[DFT (PBEsol)] TaNb2N3 (P-62m), neutral Ta vacancy defect, 36-atom cell: average nearest-neighbor outward relaxation at the defect site = 0.114 Å, max. displacement of host atoms = 0.167 Å
[DFT-LDA] TaMoS4 (C2/m), two-dimensional crystal, 2 layers: workfunction = 6.10 eV
[HSE06 hybrid DFT] CuC2N2S2 (P-1), two-dimensional crystal, 1 layer (remark: not the ground state): maximum site-projected spin moment = 0.623 μB
[PET-MAD-S 1.6 (machine-learned potential)] InAl3Ga2N6 (Cm): atomic volume = 11.5 Å^3/atom
[PET-OMAD-S (machine-learned potential)] WMo2Ge6 (C2/m), neutral W on the Ge site (next to 5 Ge, 3 Mo and 2 W), 27-atom cell, from the pure elements: E_form = 2.15 eV
[DFT (PBEsol)] ThCr2Si2-type BaRu2As2 (I4/mmm): electronic DOS in a window of about ±0.4 eV centered on the Fermi energy = 0.407 states/eV per atom
[SevenNet-0 (machine-learned potential)] NaYBi (I4/mmm), (100) surface, 4.8 Å film: surface energy σ = 0.38 J/m2
[SevenNet-l3i5 (machine-learned potential)] In3AlP4 (Cm): atomic volume = 25.0 Å^3/atom
[HSE06 hybrid DFT] titanium dioxide (TiO2) (Pnma), (010) face, 5.7 Å film: CBM depth below vacuum = 3.89 eV [lab value: TiO2 (phase not stated): electron affinity = 4.1 eV (from conduction band minimum versus vacuum)]
[r2SCAN meta-GGA] GaAl5N6 (R3), Mg substituting for Al (site 3 of 3), 1 in 20 (remark: doubtful: it includes the strain energy of another functional's geometry): substitution energy E_sub = 3.68 eV
[SevenNet-0 (machine-learned potential)] LaScSb2O6 (R3m): atomic volume = 18.5 Å^3/atom
[rev-vdW-DF2] HfSnS4 (P3m1), neutral S vacancy defect (site 3 of 4), 24-atom cell (remark: doubtful: the moment doesn't fit the electron count, so bands are partly filled on this k-mesh): total magnetic moment per cell = 1.138 μB, maximum site-projected spin moment = 0.169 μB
[r2SCAN meta-GGA] WGeSi (Cmcm), (010) surface, 8.1 Å film (remark: doubtful: it includes the strain energy of another functional's geometry): surface energy σ = 1.99 J/m2
[DFT (PBEsol)] Ca2ZnN2 (I4/mmm): a = 3.550 Å, c lattice constant = 12.46 Å [lab value: a = 3.583, c = 12.658 Å]
[DFT (PBEsol)] GeSiO4 (C2): average distance from Si to its 4 nearest neighbors = 1.621 Å
[rev-vdW-DF2] SnBiSbTe4 (R3m): elastic stiffness c33 = 41.05 GPa, elastic stiffness c44 = 29.36 GPa, Poisson's ratio (Voigt–Reuss–Hill average) = 0.237
[r2SCAN meta-GGA] Hf6O (P-31c): ΔE_f = -0.86 eV per atom
[DFT (PBEsol)] PdNiGe2(100) surface (Pmn21), 8.8 Å film: surface energy σ = 1.51 J/m2
[PBE+D3(BJ)] VBrCl (Cm), neutral Cl-on-Br antisite, 36-atom cell: average nearest-neighbor outward relaxation at the defect site = -0.017 Å, max. displacement of host atoms = 0.033 Å
[AM05] Nb8C7N (P-3m1): computed bandgap energy = 0.00 eV
[r2SCAN meta-GGA] TiNbB2(010) surface (Amm2), 6.5 Å film: workfunction = 3.93 eV
[r2SCAN meta-GGA] tin dioxide (SnO2) (P3121), (0001) face, 8.3 Å film: computed direct band gap = 2.342 eV [lab value: bulk SnO2 (rutile, P42/mnm): band gap = 3.59 eV]
[PET-OMat-S (machine-learned potential)] KC (Immm), (100) surface, 4.7 Å film: surface energy σ = 0.26 J/m2
[PBE+D3] In2SeS (P3m1), two-dimensional crystal, 2 layers: electron effective mass m* = 0.18 m_0
[rev-vdW-DF2] boron antimonide (BSb) (Fmm2), two-dimensional crystal, 2 layers (remark: doubtful: the cell's symmetry or starting geometry may have kept it from a lower structure): workfunction = 4.47 eV
[DFT (PBE)] CaCoAuAl9 (P-6m2): electronic DOS in a window of about ±0.4 eV centered on the Fermi energy = 0.337 states/eV per atom
[PBE+D3(BJ)] Al3PAs2(11-20) surface (P3m1), 6.0 Å film: CBM depth below vacuum = 5.06 eV
[DFT (PBEsol)] GeSc2Te4(100) surface (I-4m2), 8.7 Å film: ⟨d_NN⟩ = 2.789 Å, z_max − z_min of the slab's atomic positions = 6.743 Å, separation of the closest pair of atoms = 2.709 Å
[SevenNet-l3i5 (machine-learned potential)] PdNiGe (P4/nmm), (001) surface, 12.4 Å film: surface energy σ = 1.17 J/m2
[HSE06@PBE] GeSi3(110) surface (Cmcm), 19.0 Å film, hydrogen-capped: computed direct band gap = 1.459 eV
[r2SCAN meta-GGA] ZnIn3Se3S (Pm-3m) (remark: doubtful: the cell and its end members may not have kept one structure): ΔH_mix relative to In4Se3S (Pm-3m) and Zn4Se3S (Pm-3m) = 10.13 meV per atom
[PW91] W3GeSi5(100) surface (Fmm2), 9.1 Å film: workfunction = 4.40 eV